First-principles data

Al2In2SbTe3 (Imm2)
functional: PBEsol
density of electronic states g(E) within roughly 0.4 eV on either side of the Fermi level: 0.344 states/eV per atom

TiNi4P2 (P42/mnm), (001) surface, 5.3 Å film
functional: PET-OMat-S (machine-learned potential)
E_surf: 1.90 J/m²